compound, symmetry, case, functional, remark, result
monoclinic Lu2Ge2O7 (lutetium digermanate), C2/m, "(110) facet, d_slab = 16.1 Å", HLE16, -, CBM depth below vacuum 3.49 eV
monoclinic In2Ga2S3Se3, C2, "(100) facet, d_slab = 4.8 Å", PET-OMAD-S (machine-learned potential), -, surface energy σ 0.29 J/m²
NbMnIrAl, F-43m, "(110) surface, 10.7 Å film", HSE06, doubtful: it includes the strain energy of another functional's geometry, surface energy σ 1.67 J/m²
monoclinic Cu2HfSSe2, C2/m, "(001) facet, d_slab = 19.9 Å", HSE06, -, theoretical direct band gap 1.450 eV